- rhombohedral elemental antimony, under biaxial strain of -2% in the (10-10) plane: r²SCAN Drude plasma energy (mean over directions) 2.358 eV, energy relative to the unstrained cell 4.494 meV/atom, mean in-plane stress, positive in tension -1.145 GPa
- TiOs (No. 221), cell parameters taken from HfOs: PBEsol Drude plasma energy (mean over directions) 3.597 eV, resistivity times mean free path, ρλ (mean over directions) 25.69 10⁻¹⁶ Ω m², Poisson's ratio (Hill average) 0.217, longitudinal speed of sound in a polycrystal 4.523 km/s, transverse speed of sound in a polycrystal 2.717 km/s, elastic Debye temperature 349.6 K